First-principles data

Task: estimate the transition-state theory on r2SCAN+rVV10 result for ethanethiol adsorbed on SiOCH, modeled as methylated amorphous SiO2 with 2.8 Si-CH3 and 1.4 OH per nm² (1.45 nm² cell) (remark: not checked against measurements; one patch of a glass that a learned potential made; the slab may have a lower form).
Answer: activation energy for molecular desorption from the Arrhenius equation at 250 °C 0.51 eV, log10 of the frequency factor for molecular desorption in s⁻¹ at 250 °C 16.0, log10 of the first-order rate constant for molecular desorption in s⁻¹ at 150 °C 9.9, log10 of the first-order rate constant for molecular desorption in s⁻¹ at 250 °C 11.1, log10 of the first-order rate constant for molecular desorption in s⁻¹ at 350 °C 11.9 and log10 of the first-order rate constant for molecular desorption in s⁻¹ at 450 °C 12.4

Q: What does PBEsol on HSE06 geometries give for N on O's site in InGaZnO4 in P2/m (Ga and Zn ordered in rows, charge 0, spin 1/2, on the O site with 2 Ga and 2 Zn at a mean 2.03 Å, about Cs symmetry, nucleus: Zn with 1 N at 1.98 Å and 3 O at 1.98 to 2.00 Å, 1.98 Å from the atom with the most spin) (remark: the isotropic part lacks core polarization)?
A: The isotropic part of the zinc-67 hyperfine coupling is -21.5 MHz and the b(⁶⁷Zn) (hyperfine convention A∥ = a + 2b) is -2.25 MHz.